YSc2Cu in Cmcm, (110) surface plane, 12.7 Å thick layer by r2SCAN+rVV10 => workfunction 3.42 eV
Yb4As3 in I-43d, neutral vacancy on the Yb sublattice (VYb), 28 atoms per supercell by DFT (r2SCAN) => average outward breathing displacement of the defect's nearest neighbours -0.043 Å, greatest distance moved by any host atom 0.400 Å